Computed values

the Ce-Pd-Ga compound CePd2Ga3 [P6/mmm, #191] was studied in r2SCAN, where its shear modulus equals 55 GPa and its Young's modulus (Y) equals 143 GPa.
calcium manganese oxide (Ca26MnO27) [Fm-3m, #225] was studied in r2SCAN0, where its calculated density equals 3.47 g/cm³ and its formation energy with respect to competing phases equals 4 meV/atom.